DFT results

Formula & Space group & System & Theory & Result \\
\hline
orthorhombic PdSrS$_{2}$O & Cmcm & - & MACE-MPA-0 (machine-learned potential) & average volume per atom 19.6 A^3/atom \\
trigonal CeLi$_{3}$Sb$_{2}$ & P$\bar{3}$m1 & [11$\bar{2}$0]–[1$\bar{1}$00] shear strain: +2.4% & WC & magnetic moment per atom 0.16 Bohr magnetons per atom \\